First-principles data

1. gas-phase dissociation Al(EtCp)Me2 → AlMe2 + EtCp: B2GP-PLYP-D3(BJ)//ωB97X-D3(BJ) (remark: not checked against measurements) bond dissociation energy at 0 K 3.35 eV
2. gas-phase dissociation SiMe3Et → SiMe3 + C2H5: B2GP-PLYP-D3(BJ)//ωB97X-D3(BJ) (remark: not checked against measurements) bond dissociation energy at 0 K 3.68 eV